Crystal; Symmetry; Case; Theory; Remark; Result
tetragonal TiFePdSi2 (titanium iron palladium silicide); I-4m2, tetragonal; in the ZrFePdSi2 lattice; WC; -; density of states within about 0.2 eV of the Fermi energy 0.714 states/eV per atom
monoclinic Cu2NCl; C2, monoclinic; -; PBE+D3; doubtful; density of states within about 0.2 eV of the Fermi energy 0.193 states/eV per atom
trigonal NiMnAsBr; P3m1, trigonal; external pressure of 4 GPa; PW91; -; "density of states within about 0.2 eV of the Fermi energy 0.514 states/eV per atom; average electron speed at the Fermi level 2.808 10⁵ m/s; spin polarisation of the electronic states near the Fermi level 36.76 %; maximum local spin moment 3.091 μ_B"
Y2GaP3; P-6m2; on the lattice of Sc2GaP3; DFT-PBE; -; density of states within about 0.2 eV of the Fermi energy 0.468 states/eV per atom